N vacancy near the interface of Si3N4 on the polar faces of Al0.25Ga0.75N, 5.3 Å into the amorphous Si3N4 from interface 2, the N face, (000-1), of Al0.25Ga0.75N against Si3N4, at a site bonded to 3 Si / HISS (remark: one site in one model; a metastable level in HSE06; includes a wider rearrangement of the stack; not converged with the cell's size; the same calculation in HSE06 missed its lab check) / thermodynamic charge transition level ε(+3/+2) referenced to the Al0.25Ga0.75N valence band maximum: 2.45 eV